## CaMgSi$_2$O$_6$ in the amorphous state, reaction Si-O + H2O → Si-OH + H-O of one molecule with one Si-O bond, at one 1.61 Å bond picked for a low transition state, with the attacked Si bonded to 4 O, and the leaving O to 1 Si and 3 Ca at angles of 94°, 105° and 136° to the bond
r2SCAN on r2SCAN+rVV10 geometries results
remark: barely checked against measurements; a learned potential made the glass; other bonds change too; probably about 0.2 eV too low, to judge by coupled cluster on molecules; the search is unsure in glasses with a metal; the highest of 2 saddles; the attacked bond doesn't fully break
transition state energy E$_{TS}$ (referenced to the free gas and pristine glass): 0.40 eV

## the gas-phase dissociative electron attachment e⁻ + CF2=CFCH=CH2 → CH2CCFCF2 + H⁻, parent molecule: 1,1,2-trifluoro-1,3-butadiene
PBE0-D3(BJ)//ωB97X-D3(BJ) results
remark: not checked against measurements
thermochemical threshold at 0 K: 3.71 eV

## electron-impact fragmentation of MoSCl$_2$ gas into the cation MoSCl⁺ and the atomic anion Cl⁻
B2GP-PLYP-D3(BJ)//ωB97X-D3(BJ) results
remark: not checked against measurements; spin-contaminated
thermochemical threshold at 0 K: 8.92 eV

## Rh2Si-terminated MnP-type RhSi(101) / 2.6 O atoms per nm² / Rh2Si-terminated MnP-type RhSi(101) junction, listed from the bottom up, close-packed rows parallel, the two leads aligned
RPBE results
remark: the same calculation in r2SCAN missed its lab check; an idealized interface; the parted faces rebuild; a lower structure may exist
work of separation along the weakest cleavage plane: 2.35 J m-2

## baddeleyite-type HfO$_2$, (Ti$_{\mathrm{Hf}}$ + V$_{\mathrm{O}}$) complex, charge 0, spin 1, on the O site with 3 Hf at a mean 2.08 Å, about C1 symmetry, nucleus: Hf with 7 O at 2.06 to 2.26 Å, 3.33 Å from the atom with the most spin
r2SCAN on HSE06 geometries results
spin density integrated over the atom's Voronoi cell: 0.010 electrons

## alpha-quartz SiO$_2$ (space group P3$_2$21), (V$_{\mathrm{O}}$ + V$_{\mathrm{Si}}$) complex, charge -1, spin 1/2, about C1 symmetry, nucleus: O with 1 Si at 1.60 Å, 2.43 Å from the atom with the most spin
DFT-HSE06 results
site-projected net spin of p character (PAW sphere): 0.391 electrons

## non-defect Hf-O bond near the interface of a-In$_2$O$_3$ covered by a-HfO$_2$, 2.0 Å into the amorphous HfO2 from interface 1, total charge 0, reaction: Hf-O + H2O → Hf-OH + H-O
DFT-HSE06 results
remark: one path at one site in one model; the bonds that change differ from those named; may include a change elsewhere in the stack; not checked against measurements
energy of the reaction-path starting point relative to the neutral site and H$_2$O at infinite separation: 0.12 eV
ΔE$_{TS}$ vs. neutral site + H$_2$O(g): 1.52 eV
final-state energy on the reaction path, measured from the unreacted neutral site and isolated H$_2$O: 0.14 eV

## gas-phase reaction Ti(OMe)4 + H2S → Ti(OMe)3(SH) + MeOH
r2SCAN-D4//PBE0-D3(BJ) results
remark: not checked against measurements
ΔrH(298 K): 30.8 kJ mol⁻¹

## GaAs (space group F-43m) doped with 6.9×10²⁰ cm⁻³ Mg occupying 3.12% of the Ga sublattice, periodic array of neutral dopants, at the undoped r2SCAN lattice, no spin-orbit coupling
TASK on r2SCAN geometries results
remark: the same calculation in HSE06 missed its lab check
calculated ΔE$_g$ on doping (host-like band edges): 0.009 eV

## sinoite (Si$_2$ON$_2$), Ni$_{\mathrm{Si}}$
DD-RSH-CAM results
remark: less sure for a partly filled d or f shell; the host's gap may be too wide; this method missed its lab check
(+/0) thermodynamic transition level above the valence band edge: 1.40 eV
(+/0) thermodynamic transition level below the conduction band edge: 6.71 eV
(0/-) thermodynamic transition level above the valence band edge: 2.00 eV
(0/-) thermodynamic transition level below the conduction band edge: 6.11 eV
(-/2-) thermodynamic transition level above the valence band edge: 4.10 eV
(-/2-) thermodynamic transition level below the conduction band edge: 4.00 eV

## one Li atom on free-standing monolayer 1H-MoS2 with a vacancy of one Mo and three of its S neighbours (cut from the upper face)
RPBE on r2SCAN+rVV10 geometries results
remark: not checked against measurements; leaving the opening costs more
energy barrier for penetration through the sheet from above, measured from the landing site: 0.16 eV
through-sheet diffusion barrier from below, starting at the landing site: 0.20 eV

## β-Si3N4(0001) with 6.0 NH2 and 6.0 NH per nm², band of the symmetric N-H stretch of NH2 bonded to Si (one mode per cell) at the reacting site before the step N-MoF5* + N2H4 → N-MoF4(NHNH2)* + HF (earlier: MoF6 binds at N-H and loses F as HF; one surface proton had also moved), 1.5 nm² cell
r2SCAN+rVV10 results
remark: not checked against measurements
IR intensity per cell from the dynamic dipole normal to the surface: 5.5 km/mol

## neutral Cr atom interacting with a neutral Tc atom in vacuum, lowest electronic state found, the interaction energy over the bare nuclei's repulsion
scalar-relativistic r2SCAN results
remark: not checked against measurements
φ(r = 0.6 Å): 0.0386
φ(r = 0.7 Å): 0.0248
φ(r = 0.8 Å): 0.0156

## an O vacancy near the interface of monoclinic HfO2(001) on amorphous SiO2, 0.2 Å into the monoclinic HfO2 from interface 1, total charge 0, reaction: the O vacancy + H2 → 2 H on its cations
HISS results
remark: one path at one site in one model; not checked against measurements
energy of the reaction-path starting point relative to the neutral site and H$_2$ at infinite separation: 0.01 eV
ΔE$_{TS}$ vs. neutral site + H$_2$(g): 0.85 eV
final-state energy on the reaction path, measured from the unreacted neutral site and isolated H$_2$: -1.09 eV

## hexagonal BN, (V$_{\mathrm{B}}$ + H$_{\mathrm{i}}$) complex, at the measured lattice, charge -1, spin 1/2, about C2v symmetry, nucleus: B with 3 N at 1.44 to 1.45 Å, 3.78 Å from the atom with the most spin, mean of 2 alike
DFT-HSE06 results
remark: in a test radical the isotropic part was over 25% off the all-electron value
smallest-magnitude ¹¹B A-tensor principal component: 4.30 MHz
intermediate-magnitude principal value of the ¹¹B hyperfine tensor: 4.47 MHz
¹¹B principal hyperfine component A$_{zz}$ (largest in magnitude): 6.70 MHz
part of the ¹¹B hyperfine constant a$_{iso}$ due to core-electron spin polarization: -0.28 MHz

## SiI2 adsorbed on Si-terminated tetragonal WSi2(112)
detailed balance with unit sticking on rev-vdW-DF2 results
remark: this method missed its lab check on binding energies; a pose with a barely broken bond is lower; some starts fell apart, so it may be short-lived
common logarithm of the desorption rate coefficient k$_{des}$ in s⁻¹ at 200 °C: -7.8
common logarithm of the desorption rate coefficient k$_{des}$ in s⁻¹ at 300 °C: -3.4
common logarithm of the desorption rate coefficient k$_{des}$ in s⁻¹ at 400 °C: -0.4